Calculated properties

Within GGA-PBEsol, the (001) surface of VW2 (I4/mmm) (13.9 Å film) is found to have a specific surface energy of 4.5 J/m^2.
Within r2SCAN+SOC, Ti5Mo3 (Pmm2) is found to have an electronic DOS in a window of about ±0.4 eV centered on the Fermi energy of 1.341 states/eV per atom.
The (11-20) surface of La2CoCuO6 (R-3) (8.2 Å film) was studied in r2SCAN+rVV10 (remark: doubtful: it includes the strain energy of another functional's geometry), where its specific surface energy equals 1.2 J/m^2.
Substitutional Pd on the Pt site (PdPt) (next to 4 Al, 4 Ni and 4 Pt) in Pt₄Ni₃Al₂ (C2/m) (1 out of 16) was studied in r2SCAN+rVV10, where its electronic DOS in a window of about ±0.4 eV centered on the Fermi energy equals 0.951 states/eV per atom.